DFT results

zinc-blende HgSe in F-43m, (110) surface, 6.6 Å film; PBE; computed Eg^dir: 0.639 eV [experimental value: bulk HgSe (F-43m): band gap = 0.0 eV (zero-gap material)]